Relaxed structures from a DFT study of these cases:
- a 2-atom Mn cluster on TiN(111), with a full layer of O in the places of the next N
- a single Mn adatom on TiN(111), with a full layer of O in the places of the next N
- a 3-atom Mn cluster on TiN(111), with a full layer of O in the places of the next N
- a 4-atom Mn cluster on TiN(111), with a full layer of O in the places of the next N
- a 5-atom Mn cluster on TiN(111), with a full layer of O in the places of the next N
- a 6-atom Mn cluster on TiN(111), with a full layer of O in the places of the next N

They can include metastable forms and reference structures, such as a clean host or a free molecule. Learned potentials proposed many of the starting structures, and made any amorphous part.

A slab (Mn3N36O24Ti48, net moment 5.6 μB), relaxed in RPBE with the first 48 atoms held:
111
Lattice="10.3475 0 0 -5.1737 8.9612 0 0 0 27.7" pbc="T T F"
O 1.725 0 2
O 6.898 0 2
O -0.862 1.494 2
O 4.311 1.494 2
O 1.725 2.987 2
O 6.898 2.987 2
O -0.862 4.481 2
O 4.311 4.481 2
O -3.449 5.974 2
O 1.725 5.974 2
O -0.862 7.468 2
O 4.311 7.468 2
Ti 3.449 0 2.95
Ti 8.623 0 2.95
Ti 0.862 1.494 2.95
Ti 6.036 1.494 2.95
Ti -1.725 2.987 2.95
Ti 3.449 2.987 2.95
Ti 0.862 4.481 2.95
Ti 6.036 4.481 2.95
Ti -1.725 5.974 2.95
Ti 3.449 5.974 2.95
Ti -4.312 7.468 2.95
Ti 0.862 7.468 2.95
N 0 0 4.17
N 5.174 0 4.17
N 2.587 1.494 4.17
N 7.761 1.494 4.17
N 0 2.987 4.17
N 5.174 2.987 4.17
N -2.587 4.481 4.17
N 2.587 4.481 4.17
N 0 5.974 4.17
N 5.174 5.974 4.17
N -2.587 7.468 4.17
N 2.587 7.468 4.17
Ti 1.725 0 5.389
Ti 6.898 0 5.389
Ti -0.862 1.494 5.389
Ti 4.311 1.494 5.389
Ti 1.725 2.987 5.389
Ti 6.898 2.987 5.389
Ti -0.862 4.481 5.389
Ti 4.311 4.481 5.389
Ti -3.449 5.974 5.389
Ti 1.725 5.974 5.389
Ti -0.862 7.468 5.389
Ti 4.311 7.468 5.389
N 3.448 0.002 6.64
N 0.862 1.496 6.648
N 6.035 1.496 6.64
N 3.446 2.992 6.648
N 8.621 2.985 6.643
N 0.86 4.478 6.646
N 6.034 4.482 6.648
N -1.725 5.97 6.643
N 3.453 5.975 6.647
N -4.309 7.468 6.643
N 0.864 7.465 6.636
N 3.453 8.96 6.643
Ti 2.592 1.489 7.886
Ti 7.758 1.488 7.874
Ti -0.01 2.986 7.899
Ti 5.175 2.98 7.885
Ti -2.586 4.478 7.893
Ti 2.58 4.492 7.894
Ti 0.005 5.981 7.88
Ti 5.179 5.982 7.9
Ti -2.581 7.467 7.875
Ti 2.578 7.467 7.88
Ti -5.172 8.959 7.893
Ti 0.002 8.958 7.864
N 1.723 0.002 9.141
N 6.901 0.008 9.111
N -0.855 1.505 9.138
N 4.302 1.511 9.118
N 6.897 2.989 9.141
N -0.861 4.462 9.137
N 1.733 5.96 9.131
N 6.885 5.973 9.138
N -0.87 7.469 9.111
N 4.327 7.457 9.137
N 1.723 2.992 9.155
N 4.308 4.485 9.155
Ti 3.45 0.029 10.309
Ti 6.012 1.508 10.309
Ti -1.748 5.93 10.294
Ti 0.873 7.45 10.251
Ti 3.5 8.96 10.294
Ti 0.869 1.504 10.421
Ti 3.434 3.016 10.424
Ti 8.608 2.971 10.41
Ti 0.843 4.491 10.398
Ti 6.025 4.483 10.421
Ti 3.451 5.997 10.399
Ti -4.288 7.473 10.409
O 0.01 0.002 11.379
O 2.598 1.495 11.374
O -0.01 2.984 11.386
O 5.168 2.978 11.374
O 2.579 4.495 11.383
O 7.754 4.472 11.379
O 5.181 5.981 11.386
O 7.722 1.423 11.491
O -0.039 6.028 11.468
O -2.506 7.466 11.491
O 2.56 7.529 11.468
O 0.024 8.92 11.508
Mn -0.913 7.367 12.809
Mn 1.835 8.956 12.808
Mn 0.505 8.086 14.902

A slab (Mn3N36O24Ti48, net moment 5.2 μB), relaxed in PBEsol with the first 48 atoms held:
111
Lattice="10.3475 0 0 -5.1737 8.9612 0 0 0 27.7" pbc="T T F"
O 1.725 0 2
O 6.898 0 2
O -0.862 1.494 2
O 4.311 1.494 2
O 1.725 2.987 2
O 6.898 2.987 2
O -0.862 4.481 2
O 4.311 4.481 2
O -3.449 5.974 2
O 1.725 5.974 2
O -0.862 7.468 2
O 4.311 7.468 2
Ti 3.449 0 2.95
Ti 8.623 0 2.95
Ti 0.862 1.494 2.95
Ti 6.036 1.494 2.95
Ti -1.725 2.987 2.95
Ti 3.449 2.987 2.95
Ti 0.862 4.481 2.95
Ti 6.036 4.481 2.95
Ti -1.725 5.974 2.95
Ti 3.449 5.974 2.95
Ti -4.312 7.468 2.95
Ti 0.862 7.468 2.95
N 0 0 4.17
N 5.174 0 4.17
N 2.587 1.494 4.17
N 7.761 1.494 4.17
N 0 2.987 4.17
N 5.174 2.987 4.17
N -2.587 4.481 4.17
N 2.587 4.481 4.17
N 0 5.974 4.17
N 5.174 5.974 4.17
N -2.587 7.468 4.17
N 2.587 7.468 4.17
Ti 1.725 0 5.389
Ti 6.898 0 5.389
Ti -0.862 1.494 5.389
Ti 4.311 1.494 5.389
Ti 1.725 2.987 5.389
Ti 6.898 2.987 5.389
Ti -0.862 4.481 5.389
Ti 4.311 4.481 5.389
Ti -3.449 5.974 5.389
Ti 1.725 5.974 5.389
Ti -0.862 7.468 5.389
Ti 4.311 7.468 5.389
N 3.448 0.001 6.594
N 0.862 1.496 6.601
N 6.036 1.495 6.594
N 3.446 2.992 6.602
N 8.621 2.986 6.598
N 0.859 4.477 6.6
N 6.034 4.482 6.601
N -1.724 5.97 6.598
N 3.454 5.975 6.6
N -4.309 7.469 6.598
N 0.864 7.465 6.591
N 3.452 8.959 6.598
Ti 2.589 1.489 7.806
Ti 7.759 1.489 7.801
Ti -0.009 2.986 7.82
Ti 5.176 2.983 7.805
Ti 2.58 4.492 7.814
Ti 7.761 4.477 7.816
Ti 0.005 5.98 7.803
Ti 5.179 5.981 7.819
Ti -2.583 7.467 7.8
Ti 2.58 7.466 7.803
Ti -5.171 8.959 7.817
Ti 0.001 8.96 7.789
N 1.722 0.002 9.033
N 6.903 0.008 9.005
N -0.855 1.504 9.03
N 4.3 1.513 9.008
N 1.721 2.993 9.044
N 6.897 2.99 9.033
N -0.862 4.461 9.03
N 4.308 4.487 9.043
N 1.735 5.956 9.021
N 6.885 5.973 9.03
N -0.872 7.467 9.005
N 4.329 7.457 9.03
Ti 0.875 7.446 10.111
Ti 3.445 0.033 10.175
Ti 8.675 0 10.17
Ti 6.01 1.513 10.176
Ti -1.751 5.927 10.171
Ti 0.865 1.502 10.28
Ti 3.436 3.011 10.28
Ti 8.607 2.965 10.271
Ti 0.844 4.49 10.264
Ti 6.026 4.482 10.28
Ti 3.45 5.996 10.263
Ti -4.285 7.471 10.272
O 0.01 0.001 11.21
O 2.597 1.496 11.202
O -0.009 2.985 11.213
O 5.167 2.979 11.202
O 2.58 4.493 11.208
O 7.754 4.473 11.21
O 5.18 5.981 11.213
O 7.721 1.421 11.323
O -0.032 6.024 11.299
O -2.505 7.467 11.322
O 2.561 7.519 11.3
O 0.016 8.935 11.318
Mn -0.859 7.403 12.524
Mn 1.787 8.923 12.526
Mn 0.525 8.105 14.48

A slab (Mn4N36O24Ti48, net moment 11 μB), relaxed in r2SCAN+rVV10 with the first 48 atoms held:
112
Lattice="10.3475 0 0 -5.1737 8.9612 0 0 0 27.7" pbc="T T F"
O 1.725 0 2
O 6.898 0 2
O -0.862 1.494 2
O 4.311 1.494 2
O 1.725 2.987 2
O 6.898 2.987 2
O -0.862 4.481 2
O 4.311 4.481 2
O -3.449 5.974 2
O 1.725 5.974 2
O -0.862 7.468 2
O 4.311 7.468 2
Ti 3.449 0 2.95
Ti 8.623 0 2.95
Ti 0.862 1.494 2.95
Ti 6.036 1.494 2.95
Ti -1.725 2.987 2.95
Ti 3.449 2.987 2.95
Ti 0.862 4.481 2.95
Ti 6.036 4.481 2.95
Ti -1.725 5.974 2.95
Ti 3.449 5.974 2.95
Ti -4.312 7.468 2.95
Ti 0.862 7.468 2.95
N 0 0 4.17
N 5.174 0 4.17
N 2.587 1.494 4.17
N 7.761 1.494 4.17
N 0 2.987 4.17
N 5.174 2.987 4.17
N -2.587 4.481 4.17
N 2.587 4.481 4.17
N 0 5.974 4.17
N 5.174 5.974 4.17
N -2.587 7.468 4.17
N 2.587 7.468 4.17
Ti 1.725 0 5.389
Ti 6.898 0 5.389
Ti -0.862 1.494 5.389
Ti 4.311 1.494 5.389
Ti 1.725 2.987 5.389
Ti 6.898 2.987 5.389
Ti -0.862 4.481 5.389
Ti 4.311 4.481 5.389
Ti -3.449 5.974 5.389
Ti 1.725 5.974 5.389
Ti -0.862 7.468 5.389
Ti 4.311 7.468 5.389
N 8.628 0.001 6.607
N 0.866 1.498 6.621
N 6.034 1.499 6.607
N -1.723 2.99 6.615
N 3.451 2.99 6.617
N 0.867 4.478 6.615
N 6.038 4.487 6.621
N -1.73 5.977 6.615
N 3.45 5.97 6.614
N -4.31 7.471 6.617
N 0.857 7.459 6.611
N -1.728 8.96 6.614
Ti -0.003 0.006 7.834
Ti 5.182 0.011 7.821
Ti 7.758 1.489 7.82
Ti 5.18 2.987 7.833
Ti -0.016 5.947 7.837
Ti 2.592 7.48 7.822
Ti 2.597 1.491 7.855
Ti -0.008 3.005 7.851
Ti -2.568 4.482 7.851
Ti 2.589 4.478 7.864
Ti 5.166 5.981 7.855
Ti -2.59 7.468 7.864
N 6.904 0.011 9.011
N 1.736 5.944 9.048
N -0.894 7.462 9.048
N 4.309 1.492 9.076
N 9.486 1.489 9.051
N 1.735 3.001 9.083
N 6.893 2.986 9.051
N -0.849 4.503 9.088
N 4.3 4.479 9.076
N -3.443 5.99 9.083
N 4.312 7.465 9.076
N -3.445 8.95 9.076
Ti 0.856 7.457 10.079
Ti 0.925 1.496 10.223
Ti 6.029 1.453 10.218
Ti -1.711 3.011 10.183
Ti 6.006 4.536 10.223
Ti 3.417 8.934 10.218
Ti 3.463 3.007 10.332
Ti 0.848 4.47 10.333
Ti -1.727 5.956 10.333
Ti 3.446 5.976 10.322
Ti -4.302 7.49 10.331
Ti -1.723 8.959 10.322
O 10.307 0.063 11.342
O 2.6 1.486 11.265
O 5.248 2.984 11.342
O 2.587 4.488 11.281
O 5.161 5.982 11.265
O -2.58 7.471 11.28
O 2.506 7.479 11.317
O 0.05 8.897 11.317
O 7.779 1.525 11.381
O -0.037 2.904 11.374
O 7.707 4.407 11.374
O 0.054 6.068 11.378
Mn -0.745 1.449 12.7
Mn 6.8 3.067 12.7
Mn 0.905 7.543 12.735
Mn 7.352 0.786 14.106

A slab (Mn4N36O24Ti48, net moment 0.8 μB), relaxed in r2SCAN+rVV10 with the first 48 atoms held:
112
Lattice="10.3475 0 0 -5.1737 8.9612 0 0 0 27.7" pbc="T T F"
O 1.725 0 2
O 6.898 0 2
O -0.862 1.494 2
O 4.311 1.494 2
O 1.725 2.987 2
O 6.898 2.987 2
O -0.862 4.481 2
O 4.311 4.481 2
O -3.449 5.974 2
O 1.725 5.974 2
O -0.862 7.468 2
O 4.311 7.468 2
Ti 3.449 0 2.95
Ti 8.623 0 2.95
Ti 0.862 1.494 2.95
Ti 6.036 1.494 2.95
Ti -1.725 2.987 2.95
Ti 3.449 2.987 2.95
Ti 0.862 4.481 2.95
Ti 6.036 4.481 2.95
Ti -1.725 5.974 2.95
Ti 3.449 5.974 2.95
Ti -4.312 7.468 2.95
Ti 0.862 7.468 2.95
N 0 0 4.17
N 5.174 0 4.17
N 2.587 1.494 4.17
N 7.761 1.494 4.17
N 0 2.987 4.17
N 5.174 2.987 4.17
N -2.587 4.481 4.17
N 2.587 4.481 4.17
N 0 5.974 4.17
N 5.174 5.974 4.17
N -2.587 7.468 4.17
N 2.587 7.468 4.17
Ti 1.725 0 5.389
Ti 6.898 0 5.389
Ti -0.862 1.494 5.389
Ti 4.311 1.494 5.389
Ti 1.725 2.987 5.389
Ti 6.898 2.987 5.389
Ti -0.862 4.481 5.389
Ti 4.311 4.481 5.389
Ti -3.449 5.974 5.389
Ti 1.725 5.974 5.389
Ti -0.862 7.468 5.389
Ti 4.311 7.468 5.389
N 3.455 0 6.618
N 8.618 0 6.603
N 0.87 1.497 6.611
N 6.031 1.499 6.616
N -1.728 2.997 6.616
N 3.452 2.988 6.617
N 0.859 4.482 6.62
N 6.032 4.479 6.62
N -1.722 5.973 6.617
N 3.446 5.964 6.616
N -4.304 7.464 6.611
N 0.858 7.462 6.616
Ti 10.338 -0.001 7.806
Ti 2.594 1.494 7.845
Ti 7.764 1.491 7.818
Ti -0.001 2.975 7.835
Ti 5.174 5.985 7.836
Ti -2.58 7.467 7.846
Ti 2.589 7.469 7.818
Ti 5.185 0 7.859
Ti 5.169 2.987 7.87
Ti 2.576 4.464 7.868
Ti 7.75 4.496 7.868
Ti -0.005 5.973 7.87
N 1.746 0 9.044
N 6.889 0 9.049
N -0.866 1.513 9.029
N 4.308 7.448 9.029
N 4.311 1.508 9.078
N 1.733 3.001 9.075
N 6.888 3.006 9.068
N -0.864 4.489 9.09
N 4.31 4.471 9.09
N -3.441 5.96 9.075
N 1.714 5.955 9.069
N -0.863 7.453 9.077
Ti 8.624 0 10.094
Ti 0.884 1.523 10.159
Ti 6.021 1.537 10.242
Ti 8.59 3.038 10.244
Ti 3.417 5.924 10.243
Ti -4.291 7.437 10.16
Ti 0.847 7.424 10.242
Ti 3.533 0 10.253
Ti 3.446 2.97 10.344
Ti 0.843 4.465 10.336
Ti 6.017 4.498 10.335
Ti -1.73 5.992 10.343
O 10.335 0 11.316
O 5.176 2.985 11.286
O 2.575 4.473 11.281
O 7.749 4.487 11.281
O 0.002 5.976 11.286
O 5.305 0 11.408
O 2.541 1.406 11.378
O 7.817 1.456 11.394
O -0.061 2.874 11.396
O 5.113 6.087 11.397
O 2.643 7.505 11.394
O -2.633 7.556 11.379
Mn 1.728 0 12.693
Mn 6.959 0 12.695
Mn -0.829 1.465 12.722
Mn 4.343 7.496 12.723

A slab (Mn4N36O24Ti48, net moment 11.4 μB), relaxed in r2SCAN+rVV10 with the first 48 atoms held:
112
Lattice="10.3475 0 0 -5.1737 8.9612 0 0 0 27.7" pbc="T T F"
O 1.725 0 2
O 6.898 0 2
O -0.862 1.494 2
O 4.311 1.494 2
O 1.725 2.987 2
O 6.898 2.987 2
O -0.862 4.481 2
O 4.311 4.481 2
O -3.449 5.974 2
O 1.725 5.974 2
O -0.862 7.468 2
O 4.311 7.468 2
Ti 3.449 0 2.95
Ti 8.623 0 2.95
Ti 0.862 1.494 2.95
Ti 6.036 1.494 2.95
Ti -1.725 2.987 2.95
Ti 3.449 2.987 2.95
Ti 0.862 4.481 2.95
Ti 6.036 4.481 2.95
Ti -1.725 5.974 2.95
Ti 3.449 5.974 2.95
Ti -4.312 7.468 2.95
Ti 0.862 7.468 2.95
N 0 0 4.17
N 5.174 0 4.17
N 2.587 1.494 4.17
N 7.761 1.494 4.17
N 0 2.987 4.17
N 5.174 2.987 4.17
N -2.587 4.481 4.17
N 2.587 4.481 4.17
N 0 5.974 4.17
N 5.174 5.974 4.17
N -2.587 7.468 4.17
N 2.587 7.468 4.17
Ti 1.725 0 5.389
Ti 6.898 0 5.389
Ti -0.862 1.494 5.389
Ti 4.311 1.494 5.389
Ti 1.725 2.987 5.389
Ti 6.898 2.987 5.389
Ti -0.862 4.481 5.389
Ti 4.311 4.481 5.389
Ti -3.449 5.974 5.389
Ti 1.725 5.974 5.389
Ti -0.862 7.468 5.389
Ti 4.311 7.468 5.389
N 8.627 0.002 6.615
N 0.863 1.49 6.615
N 6.038 1.491 6.608
N -1.718 2.987 6.616
N 3.446 2.988 6.608
N 0.862 4.485 6.615
N 6.038 4.484 6.608
N -1.721 5.973 6.615
N 3.446 5.981 6.616
N 0.859 7.466 6.615
N 6.033 7.47 6.615
N -1.728 8.956 6.616
Ti 5.177 0.01 7.831
Ti 2.593 1.501 7.831
Ti 7.752 1.496 7.83
Ti 5.174 2.987 7.81
Ti 2.594 4.474 7.83
Ti 7.753 4.479 7.829
Ti 5.176 5.967 7.829
Ti 0.001 0 7.863
Ti 0.015 2.988 7.853
Ti -0.001 5.975 7.863
Ti -2.593 7.457 7.854
Ti 2.58 7.481 7.854
N 4.308 1.487 9.037
N 6.907 2.988 9.037
N 4.307 4.489 9.037
N -0.85 1.481 9.072
N 1.718 2.988 9.071
N -0.85 4.494 9.072
N -3.446 5.98 9.071
N 1.707 5.979 9.072
N -0.857 7.45 9.072
N 4.317 7.485 9.072
N -3.467 8.958 9.072
N 1.729 8.956 9.071
Ti 6.043 1.483 10.177
Ti -1.65 2.989 10.208
Ti 3.437 2.987 10.177
Ti 6.043 4.493 10.177
Ti 3.413 6.039 10.209
Ti -1.761 8.898 10.207
Ti 8.622 0.022 10.325
Ti 0.882 1.485 10.327
Ti 0.883 4.491 10.325
Ti -1.724 5.955 10.328
Ti 0.845 7.482 10.325
Ti 6.018 7.458 10.326
O 0 0 11.277
O 0.016 2.987 11.268
O 0 5.973 11.277
O -2.595 7.453 11.268
O 2.579 7.481 11.268
O 5.123 0.067 11.354
O 2.67 1.484 11.354
O 7.728 1.571 11.354
O 5.173 2.987 11.418
O 7.728 4.404 11.354
O 2.67 4.491 11.354
O 5.123 5.907 11.354
Mn 4.208 1.315 12.712
Mn 7.106 2.987 12.713
Mn 4.208 4.659 12.713
Mn 5.174 2.987 14.574

A slab (Mn4N36O24Ti48, net moment 11.4 μB), relaxed in r2SCAN+rVV10 with the first 48 atoms held:
112
Lattice="10.3475 0 0 -5.1737 8.9612 0 0 0 27.7" pbc="T T F"
O 1.725 0 2
O 6.898 0 2
O -0.862 1.494 2
O 4.311 1.494 2
O 1.725 2.987 2
O 6.898 2.987 2
O -0.862 4.481 2
O 4.311 4.481 2
O -3.449 5.974 2
O 1.725 5.974 2
O -0.862 7.468 2
O 4.311 7.468 2
Ti 3.449 0 2.95
Ti 8.623 0 2.95
Ti 0.862 1.494 2.95
Ti 6.036 1.494 2.95
Ti -1.725 2.987 2.95
Ti 3.449 2.987 2.95
Ti 0.862 4.481 2.95
Ti 6.036 4.481 2.95
Ti -1.725 5.974 2.95
Ti 3.449 5.974 2.95
Ti -4.312 7.468 2.95
Ti 0.862 7.468 2.95
N 0 0 4.17
N 5.174 0 4.17
N 2.587 1.494 4.17
N 7.761 1.494 4.17
N 0 2.987 4.17
N 5.174 2.987 4.17
N -2.587 4.481 4.17
N 2.587 4.481 4.17
N 0 5.974 4.17
N 5.174 5.974 4.17
N -2.587 7.468 4.17
N 2.587 7.468 4.17
Ti 1.725 0 5.389
Ti 6.898 0 5.389
Ti -0.862 1.494 5.389
Ti 4.311 1.494 5.389
Ti 1.725 2.987 5.389
Ti 6.898 2.987 5.389
Ti -0.862 4.481 5.389
Ti 4.311 4.481 5.389
Ti -3.449 5.974 5.389
Ti 1.725 5.974 5.389
Ti -0.862 7.468 5.389
Ti 4.311 7.468 5.389
N 3.447 0.004 6.612
N 0.862 1.493 6.617
N 6.033 1.497 6.612
N 3.446 2.991 6.614
N 8.62 2.983 6.613
N 0.859 4.476 6.612
N 6.035 4.48 6.617
N -1.727 5.969 6.612
N 3.453 5.974 6.612
N -4.307 7.467 6.613
N 0.862 7.467 6.606
N 3.454 8.96 6.612
Ti 2.59 1.496 7.846
Ti 7.754 1.481 7.83
Ti -0.006 2.987 7.846
Ti 5.168 2.985 7.845
Ti -2.584 4.475 7.846
Ti 2.58 4.49 7.831
Ti 0.002 5.979 7.824
Ti 5.174 5.978 7.846
Ti -2.575 7.467 7.831
Ti 2.579 7.467 7.823
Ti 0.003 8.955 7.823
Ti 5.174 8.955 7.845
N 6.904 0.01 9.046
N 1.73 5.964 9.046
N -0.874 7.468 9.046
N 1.722 0.001 9.075
N -0.86 1.494 9.074
N 4.298 1.517 9.052
N 1.724 2.984 9.075
N 6.898 2.989 9.074
N -0.876 4.457 9.052
N 4.314 4.479 9.075
N 6.896 5.972 9.075
N 4.338 7.468 9.052
Ti 0.862 7.467 10.137
Ti 3.446 0.047 10.222
Ti 5.996 1.521 10.221
Ti 0.822 4.454 10.221
Ti -1.728 5.926 10.221
Ti 3.491 5.995 10.222
Ti 3.493 8.941 10.222
Ti 0.864 1.494 10.339
Ti 3.436 3.012 10.319
Ti 8.61 2.965 10.319
Ti 6.035 4.483 10.341
Ti -4.284 7.469 10.319
O 2.59 1.5 11.264
O -0.008 2.985 11.264
O 5.167 2.988 11.264
O 7.763 4.473 11.264
O 5.178 5.98 11.264
O -5.17 8.955 11.264
O 7.719 1.423 11.36
O 2.546 4.551 11.361
O 0.029 6.024 11.401
O -2.505 7.468 11.361
O 2.528 7.468 11.402
O 0.029 8.911 11.401
Mn 6.967 0.122 12.715
Mn 1.793 5.851 12.716
Mn -1.004 7.467 12.718
Mn 0.864 7.467 14.623

A slab (Mn4N36O24Ti48, net moment 0.8 μB), relaxed in RPBE with the first 48 atoms held:
112
Lattice="10.3475 0 0 -5.1737 8.9612 0 0 0 27.7" pbc="T T F"
O 1.725 0 2
O 6.898 0 2
O -0.862 1.494 2
O 4.311 1.494 2
O 1.725 2.987 2
O 6.898 2.987 2
O -0.862 4.481 2
O 4.311 4.481 2
O -3.449 5.974 2
O 1.725 5.974 2
O -0.862 7.468 2
O 4.311 7.468 2
Ti 3.449 0 2.95
Ti 8.623 0 2.95
Ti 0.862 1.494 2.95
Ti 6.036 1.494 2.95
Ti -1.725 2.987 2.95
Ti 3.449 2.987 2.95
Ti 0.862 4.481 2.95
Ti 6.036 4.481 2.95
Ti -1.725 5.974 2.95
Ti 3.449 5.974 2.95
Ti -4.312 7.468 2.95
Ti 0.862 7.468 2.95
N 0 0 4.17
N 5.174 0 4.17
N 2.587 1.494 4.17
N 7.761 1.494 4.17
N 0 2.987 4.17
N 5.174 2.987 4.17
N -2.587 4.481 4.17
N 2.587 4.481 4.17
N 0 5.974 4.17
N 5.174 5.974 4.17
N -2.587 7.468 4.17
N 2.587 7.468 4.17
Ti 1.725 0 5.389
Ti 6.898 0 5.389
Ti -0.862 1.494 5.389
Ti 4.311 1.494 5.389
Ti 1.725 2.987 5.389
Ti 6.898 2.987 5.389
Ti -0.862 4.481 5.389
Ti 4.311 4.481 5.389
Ti -3.449 5.974 5.389
Ti 1.725 5.974 5.389
Ti -0.862 7.468 5.389
Ti 4.311 7.468 5.389
N 3.455 0 6.65
N 8.619 0 6.637
N 0.87 1.497 6.643
N 6.032 1.498 6.647
N -1.728 2.996 6.648
N 3.452 2.988 6.648
N -1.722 5.973 6.648
N 3.446 5.966 6.648
N -4.304 7.465 6.643
N 0.858 7.463 6.647
N 0.859 4.483 6.651
N 6.033 4.478 6.651
Ti 5.187 0 7.912
Ti 10.342 0 7.864
Ti 2.597 1.493 7.895
Ti 7.762 1.494 7.873
Ti -0.001 2.978 7.886
Ti 5.169 2.989 7.921
Ti -2.597 4.496 7.918
Ti 2.577 4.465 7.918
Ti -0.005 5.973 7.921
Ti 5.173 5.984 7.886
Ti -2.576 7.468 7.895
Ti 2.588 7.468 7.873
N 1.747 0 9.118
N 6.89 0 9.122
N -0.865 1.511 9.102
N 1.732 3 9.146
N 6.889 3.004 9.144
N -3.441 5.962 9.146
N 1.715 5.957 9.144
N 4.309 7.451 9.102
N 4.312 1.507 9.151
N -0.864 4.489 9.163
N 4.309 4.472 9.163
N -0.862 7.455 9.151
Ti 8.618 0 10.194
Ti 3.513 0 10.347
Ti 0.883 1.528 10.256
Ti 6.018 1.528 10.336
Ti -1.747 3.031 10.34
Ti 3.427 5.93 10.339
Ti -4.29 7.434 10.256
Ti 0.844 7.434 10.336
Ti 3.448 2.975 10.434
Ti 0.849 4.473 10.425
Ti 6.022 4.489 10.425
Ti -1.726 5.987 10.433
O 10.335 0 11.409
O 5.175 2.986 11.41
O 2.577 4.473 11.403
O 7.751 4.489 11.403
O 0.002 5.976 11.41
O 5.303 0 11.541
O 2.543 1.412 11.512
O 7.816 1.468 11.523
O -0.055 2.882 11.523
O 5.119 6.08 11.523
O -2.631 7.55 11.512
O 2.642 7.493 11.523
Mn 1.696 0 12.841
Mn 7.003 0 12.84
Mn -0.8 1.444 12.903
Mn 4.373 7.518 12.903

A slab (Mn4N36O24Ti48, net moment 0.7 μB), relaxed in PBEsol with the first 48 atoms held:
112
Lattice="10.3475 0 0 -5.1737 8.9612 0 0 0 27.7" pbc="T T F"
O 1.725 0 2
O 6.898 0 2
O -0.862 1.494 2
O 4.311 1.494 2
O 1.725 2.987 2
O 6.898 2.987 2
O -0.862 4.481 2
O 4.311 4.481 2
O -3.449 5.974 2
O 1.725 5.974 2
O -0.862 7.468 2
O 4.311 7.468 2
Ti 3.449 0 2.95
Ti 8.623 0 2.95
Ti 0.862 1.494 2.95
Ti 6.036 1.494 2.95
Ti -1.725 2.987 2.95
Ti 3.449 2.987 2.95
Ti 0.862 4.481 2.95
Ti 6.036 4.481 2.95
Ti -1.725 5.974 2.95
Ti 3.449 5.974 2.95
Ti -4.312 7.468 2.95
Ti 0.862 7.468 2.95
N 0 0 4.17
N 5.174 0 4.17
N 2.587 1.494 4.17
N 7.761 1.494 4.17
N 0 2.987 4.17
N 5.174 2.987 4.17
N -2.587 4.481 4.17
N 2.587 4.481 4.17
N 0 5.974 4.17
N 5.174 5.974 4.17
N -2.587 7.468 4.17
N 2.587 7.468 4.17
Ti 1.725 0 5.389
Ti 6.898 0 5.389
Ti -0.862 1.494 5.389
Ti 4.311 1.494 5.389
Ti 1.725 2.987 5.389
Ti 6.898 2.987 5.389
Ti -0.862 4.481 5.389
Ti 4.311 4.481 5.389
Ti -3.449 5.974 5.389
Ti 1.725 5.974 5.389
Ti -0.862 7.468 5.389
Ti 4.311 7.468 5.389
N 3.455 0 6.606
N 8.617 0 6.591
N 0.871 1.497 6.598
N 6.03 1.498 6.602
N -1.727 2.996 6.603
N 3.452 2.988 6.603
N 0.859 4.484 6.605
N 6.033 4.477 6.606
N -1.721 5.973 6.603
N 3.446 5.965 6.603
N -4.303 7.465 6.598
N 0.857 7.464 6.602
Ti 5.187 0 7.84
Ti 10.341 0 7.783
Ti 2.599 1.495 7.821
Ti 7.76 1.494 7.796
Ti 0.002 2.98 7.811
Ti 5.168 2.988 7.844
Ti -2.595 4.497 7.84
Ti 2.578 4.464 7.84
Ti -0.005 5.973 7.844
Ti 5.176 5.982 7.811
Ti -2.575 7.467 7.822
Ti 2.586 7.467 7.796
N 1.751 0 9.01
N 6.887 0 9.016
N -0.866 1.514 8.991
N 4.313 1.506 9.046
N 1.735 3.002 9.038
N 6.889 3.007 9.036
N -3.439 5.959 9.038
N 1.715 5.955 9.036
N 4.308 7.448 8.991
N -0.861 7.456 9.046
N -0.865 4.491 9.055
N 4.309 4.47 9.055
Ti 8.618 0 10.05
Ti 0.883 1.53 10.117
Ti -4.291 7.431 10.118
Ti 3.526 0 10.227
Ti 6.019 1.535 10.205
Ti -1.75 3.038 10.209
Ti 3.424 5.925 10.208
Ti 0.845 7.427 10.205
Ti 3.444 2.969 10.296
Ti 0.847 4.468 10.286
Ti 6.021 4.494 10.286
Ti -1.73 5.993 10.296
O 10.333 0 11.21
O 5.176 2.988 11.239
O 2.577 4.473 11.233
O 7.751 4.489 11.233
O 0.003 5.974 11.239
O 2.536 1.408 11.343
O 7.822 1.477 11.348
O -0.057 2.875 11.348
O 5.117 6.086 11.348
O 2.648 7.485 11.348
O -2.638 7.554 11.344
O 5.312 0 11.375
Mn 1.636 0 12.571
Mn 7.039 0 12.565
Mn -0.807 1.407 12.632
Mn 4.367 7.555 12.632
